Computed values

When polar orthorhombic (Pca21) ZrO2 with Ce on 6.25% of the cation sites (cell relaxed to zero stress, single Zr30Ce2O64 SQS, all units switched together via the tetragonal structure) is calculated with HSE06 on r2SCAN+rVV10 geometries (remark: not checked against measurements), the energy barrier to polarisation reversal, ΔE_b is 32.2 meV per formula unit.